Calculated properties

1. monoclinic Co$_3$PdTe$_8$ (C2/m): PET-OMat-S (machine-learned potential) Voigt–Reuss–Hill shear modulus 16.04 GPa, Young's modulus (Voigt–Reuss–Hill average) 42.69 GPa, Poisson's ratio from the Hill-averaged bulk and shear moduli 0.331, longitudinal sound velocity v$_l$ (polycrystalline) 2.893 km s⁻¹, isotropic aggregate V$_S$ 1.454 km s⁻¹, Θ$_D$ (elastic) 168.8 K
2. monoclinic copper sulphate (C2/c): mBEEF net spin moment 0.17 μ_B/atom